{"formula": "Ru diffusion along the coincidence interface between Rh (111) and the (0001) face of β-Si3N4", "case": "surface cell ratio 25:3, misorientation 30°, ε1 = 2% and ε2 = 2% in Si3N4", "xc": "r2SCAN meta-GGA", "remark": "this method missed its lab check; an idealized interface; not relaxed in its magnetic state", "segregation energy from its most stable site in bulk Rh (negative if bound) [eV]": -0.07}
{"formula": "wurtzite gallium nitride", "case": "complex formed by B substituting for Ga and Mn substituting for Ga, charge -1, C1 symmetry, local vibrational mode: the 7th highest of 7, in a phonon gap", "xc": "r2SCAN meta-GGA", "remark": "its lab check passed, but had no case like this", "isotope shift of the harmonic wavenumber (¹⁰B in place of ¹¹B at the defect's B) [cm-1]": 4.0}
{"formula": "rhombohedral LaAlO3", "sg": "R-3c", "case": "Cl migration by the vacancy mechanism, path: the lowest for long-range travel, on O's site, paired with a vacancy of O, charge +3", "xc": "DFT (PBEsol)", "remark": "rough, as the host's stress is far from linear; the pair may not be bound; a rival form or path lies close; an unconfirmed saddle; not checked against measurements", "lowest principal value of the saddle's elastic dipole less the ground state's orientation average (positive if it expands the crystal) [eV]": -8.8, "middle principal value of the saddle's elastic dipole less the ground state's orientation average (positive if it expands the crystal) [eV]": 5.9, "highest principal value of the saddle's elastic dipole less the ground state's orientation average (positive if it expands the crystal) [eV]": 11.1}
{"formula": "beta-Ga2O3", "sg": "C2/m", "case": "In on Ga's site next to interstitial O, charge -1, spin 1/2, on the Ga site with 6 O at a mean 2.00 Å, about C1 symmetry, nucleus: O with 3 Ga at 1.80 to 1.97 Å, 4.54 Å from the atom with the most spin", "xc": "r2SCAN on HSE06 geometries", "remark": "this charge is never the stable one", "quadrupole coupling eQVzz/h of ¹⁷O [MHz]": 6.20, "net spin on the atom (in its Voronoi cell) [electrons]": 0.020}
{"formula": "a-InGaZnO (In:Ga:Zn = 1:2:1)", "case": "O atom (neighbours In at 2.10 Å (which has 5 O), In at 2.14 Å (6 O), In at 2.19 Å (6 O), In at 2.23 Å (6 O)), quenched structure 5, no defects, broadening of 1 eV, energy axis shifted so the ZnO peak matches experiment", "xc": "LAK with a full core hole on r2SCAN geometries", "remark": "such values missed their lab check; a learned potential made the glass", "onset of the O K-edge absorption (where the cross-section reaches 0.25 Mb) [eV]": 531.77, "centroid of the O K-edge absorption (over 528 to 548 eV) [eV]": 538.19, "peak energy of the O K-edge absorption (1st of 3 peaks) [eV]": 533.9, "peak energy of the O K-edge absorption (2nd of 3 peaks) [eV]": 537.0, "peak energy of the O K-edge absorption (3rd of 3 peaks) [eV]": 539.5}
{"formula": "the aqueous cleavage of the Y-O bond of Y(OH)F(H2O)-OY(OH)2(H2O) (a cluster model of Y2O3) by water", "case": "3 further explicit waters, in pure water, hydrolysis", "xc": "r2SCAN-D4/SMD//B3LYP-D4", "remark": "this method missed its lab check; the change with temperature is unreliable; the metal has fewer neighbors than in many solids, so may react far more easily than its film; the metal may hold too few waters; ωB97M-V's barriers on metals are below measured ones; forms with a further bridge, which can be much lower, were left out", "log10 of the Eyring rate per bond in s⁻¹ (80 °C, in pure water)": 8.4, "log10 of the Eyring rate per bond in s⁻¹ (160 °C, in pure water)": 9.0}
{"formula": "FE Hf0.5Zr0.5O2(111) (Pca2_1) between (111)-oriented platinum plates with no voltage across them", "case": "6 cation planes thick, ordered alloy, fcc Pt strained to fit the film, abrupt single-domain model, polarization counted from cubic fluorite, with 1/2 O removed for each outermost cation at its top interface, at the bottom electrode", "xc": "PBEsol on r2SCAN+rVV10 geometries", "remark": "the same calculation in r2SCAN+rVV10 missed its lab check; an electrode reconstructed; includes any change in the interface's bonding", "change in the electron barrier on polarization switching (pointing away from the electrode minus toward it) [eV]": 0.06}
{"formula": "first transition state in the aqueous cleavage of the Si-O bond of Si(OH)3-OH by F⁻", "case": "no further explicit waters, etchant at 1 mol/L, associative path; at this point: Si-F forms", "xc": "B3LYP-D4/C-PCM", "Si-O distance (bond to the leaving group) [Å]": 1.655, "magnitude of the imaginary frequency [cm-1]": 169, "Si-F distance (forming bond) [Å]": 2.336, "angle between the forming bond and the bond to the leaving group [degrees]": 79}
{"formula": "rutile titanium dioxide", "sg": "P42/mnm", "case": "Au substituting for Ti, net moment 1 μB in the 0 state and 0 μB in the -1 state, metastable atomic configuration in the 0 and -1 states", "xc": "r2SCAN + one-dimensional multiphonon theory with HSE06 coupling", "remark": "one charge is never the lowest (negative U); depends on the cell's size; the host also self-traps holes; a lower state was found; other routes probably dominate; depends on where the coupling is taken; such values missed their lab check badly, and real capture can be far faster", "direct multiphonon capture cross-section at 300 K (hole capture at charge -1) [cm²]": 1.7e-20}
{"formula": "α-alumina", "case": "Tc substituting for Al, lowest-energy structure taken separately for each charge", "xc": "HSE06 hybrid DFT", "remark": "the supercell may bias an open shell's anisotropy; not checked against measurements", "lowest principal value of the elastic dipole (positive if it expands the crystal) (charge +1, Fermi level at the valence band top) [eV]": 8.6, "middle principal value of the elastic dipole (positive if it expands the crystal) (charge +1, Fermi level at the valence band top) [eV]": 8.6, "highest principal value of the elastic dipole (positive if it expands the crystal) (charge +1, Fermi level at the valence band top) [eV]": 15.9}
{"formula": "substitutional Co on the Ru site at the Σ5(210)[001] symmetric tilt grain boundary of CsCl-type RuAl", "case": "2.51 solute atoms/nm²", "xc": "r2SCAN + Landauer transport", "remark": "this method missed its lab check on pure metals' clean boundaries; the functionals differ widely on the added resistance; what a magnetic solute adds depends strongly on the functional; may not be converged; its magnetic state is unsure", "specific resistance added to the clean boundary's [fΩ m²]": 0.35, "specific resistance [fΩ m²]": 2.15, "mean electron reflection probability [%]": 74.3, "Landauer conductance per area [×10¹⁵ S/m²]": 0.3446}
{"formula": "an O vacancy near the interface of amorphous La2O3 on amorphous HfO2", "case": "0.5 Å into the amorphous La2O3 from interface 1, at a site bonded to 1 Hf + 3 La", "xc": "HISS", "remark": "one site in one model; a lower structure may be missing; the same calculation in HSE06 missed its lab check", "effective correlation energy U (charge +1) [eV]": 0.39}
{"formula": "InGaZnO4 (amorphous, quench rate = 270 K/ps)", "case": "In atom (neighbours O at 2.10, 2.14, 2.19 and 2.40 Å; nearest metal Ga at 2.94 Å; 3.43 Å from the defect) with the most spin in its sphere at an O vacancy holding one H (charge 0; as H on metal; the missing O was bonded to 2 In and 1 Zn; nearest metals In at 2.0 Å, Zn at 2.1 Å, In at 2.6 Å, Ga at 3.2 Å and Ga at 3.3 Å)", "xc": "LAK on r2SCAN geometries", "remark": "a learned potential made the glass; it may ionize in a larger cell; this form is never the stable one in HSE06", "net s spin on the atom (in its PAW sphere) [electrons]": 0.212, "net p spin on the atom (in its PAW sphere) [electrons]": 0.076, "net d spin on the atom (in its PAW sphere) [electrons]": -0.002}
{"formula": "ZrO2(-111) (monoclinic, clean surface)", "case": "C atom (in CF; bonded to F, and to O and Zr of the surface) of reacted CF2 (split into CF (on O and Zr) and F (on Zr)), adsorbate coverage of 0.75 per nm²", "xc": "r2SCAN on r2SCAN+rVV10 geometries", "remark": "other products may be lower", "Bader charge of C (ground state) [e]": 1.23}
{"formula": "β-Si3N4(0001) with 6.0 F and 6.0 NH per nm²", "case": "Hf atom (in C11H13Hf; bonded to 11 C, and to F of the surface) of reacted HfCp2Me2 (split into C11H13FHf (with F from the slab, with no bond to the surface) and CH3 (on Si)), coverage 0.67 per nm²", "xc": "r2SCAN on r2SCAN+rVV10 geometries", "remark": "other products may be lower", "Bader charge of Hf (ground state) [e]": 2.24, "Bader charge of Hf (with the core hole, counting its charge) [e]": 2.15, "adsorbate's gain of Bader electrons with the core hole (which overstates the charge transfer)": 0.14}
{"formula": "cyclo[CH(O)CHCHCH2CHCH]* → cyclo[CH(O)CHCHCHCHCH]* + H* on Ir(100)", "xc": "r2SCAN+rVV10//rev-vdW-DF2", "remark": "the same calculation in rev-vdW-DF2 missed its lab check", "activation barrier from the adsorbed reactant [eV]": 0.65}
{"formula": "Si substituting for Cu at the coincidence interface of Al-terminated θ-CuAl2(001) with Ti(0001)", "case": "one impurity atom per 1.08 nm², near-coincidence match of 3:15 surface cells, in-plane rotation 15°, misfit accommodated by straining the titanium 0.1% and -3.6%", "xc": "RPBE", "remark": "not checked against measurements; an idealized interface, with no sites tried inside the Ti; the partner has distorted; the interface was relaxed in a higher electronic state; the solute relaxes over 1 Å off that site", "segregation energy from a substitutional site in bulk CuAl2 (negative if bound) (most stable site) [eV]": -1.08}
{"formula": "amorphous SiO2 with 4.1 OH per nm²", "case": "C atom (in C11H24N3Zr; bonded to H, 2 C and Zr; one of 5 alike) of reacted ZrCp(NMe2)3 (turned into C11H24N3Zr (with H from the slab, on O)), coverage 0.69 per nm²", "xc": "PBEsol ΔSCF on r2SCAN+rVV10 geometries", "remark": "not checked against measurements; one small patch, and a learned potential made the glass; the surface is metastable, as it has a lower form; other products may be lower", "core-level C 1s binding-energy shift (relative to C bonded to H, 2 C and Zr in gaseous ZrCp(NMe2)3) [eV]": -0.12}
{"formula": "In-Zn-O in the amorphous phase (In:Zn at. ratio 1:2)", "case": "Zn atom (bonded to 4 O; 3.34 Å from the defect) at interstitial H (charge -1; as H on metal; nearest metals In at 1.8 Å, Zn at 1.9 Å, Zn at 2.1 Å, In at 2.9 Å and In at 2.9 Å)", "xc": "HSE06 on r2SCAN geometries", "remark": "such values missed their lab check; a learned potential made the glass; usually not the lowest form at this charge; the sign means little, as η is near 1", "quadrupole coupling C_Q of ⁶⁷Zn [MHz]": 13.7}
{"formula": "near-interface V_Ge at SiO2/relaxed Si0.25Ge0.75(001)", "case": "depth in Si0.25Ge0.75 = 3.3 Å relative to interface 2, first-shell neighbours 3×Ge, 1×Si", "xc": "HSE06 hybrid DFT", "remark": "one site in one model; the defect moves or rebonds away from this site; a nearby site is lower; a lower state of another sort isn't counted; its rebonding leaves an atom further out short of a bond; not converged with the cell's size; this method missed its lab check", "transition level above valence band of Si0.25Ge0.75 (-2/-4) [eV]": 0.81, "transition level below conduction band of Si0.25Ge0.75 (-2/-4) [eV]": 0.02, "transition level above valence band of amorphous SiO2 (-2/-4) [eV]": 5.19, "transition level below conduction band of amorphous SiO2 (-2/-4) [eV]": 2.28}
{"formula": "[Cr(NH2OH)(H2O)5]³⁺(aq) ⇌ [Cr(NH2OH)(OH)(H2O)4]²⁺(aq) + H⁺(aq)", "case": "ligand, in any protonation state: hydroxylamine", "xc": "r2SCAN-D4/SMD//B3LYP-D4 with 12 explicit outer waters", "remark": "the same calculation in ωB97M-V/SMD missed its lab check; the method's mean absolute error on like measurements is 2.6 log units", "pKa at 25 °C": -0.6}
{"formula": "Mo((CH3)3CN)2Cl2* → Mo((CH3)3CN)2Cl* + Cl* on Mo(110) with 11.4 O nm⁻² preadsorbed", "case": "simulation cell of 1.75 nm² in the surface plane", "xc": "r2SCAN+rVV10//rev-vdW-DF2", "remark": "the same calculation in rev-vdW-DF2 missed its lab check on clean surfaces' barriers; the layer has a lower arrangement that the search missed; the barrier may be too high, as the path starts above the reactants' lowest state; the layer rearranges into a higher form than its reference, and a lower one may exist", "energy of the transition state relative to the gas-phase reactant [eV]": -1.65}
{"formula": "hydroxylated wurtzite ZnO(10-10) with 3.0 on-top OH, 3.0 μ-OH and 3.0 H2O per square nanometre", "case": "Hf atom (in C9H24HfN3; bonded to 3 N, and to 2 O of the surface) of the adsorbed product of the step O-H* + Hf(NEtMe)4 → O-Hf(NEtMe)3* + HNEtMe, adsorbate coverage of 0.75 per nm²", "xc": "r2SCAN+rVV10", "remark": "the product may have lower forms", "shortest bond length Hf-N [Å]": 2.03, "longest bond length Hf-N [Å]": 2.08, "shortest bond length Hf-O (to the surface) [Å]": 2.11, "longest bond length Hf-O (to the surface) [Å]": 2.21, "height above the adsorbate-free surface's top heavy atom [Å]": 1.7}
{"formula": "gaseous InMe2(OtBu)", "case": "name: (tert-butoxo)dimethylindium", "xc": "binary-encounter-Bethe (BEB) theory on Hartree-Fock orbitals with an ωB97M-V threshold", "remark": "this method missed its lab check", "peak total electron-impact ionization cross section [Å²]": 22.1}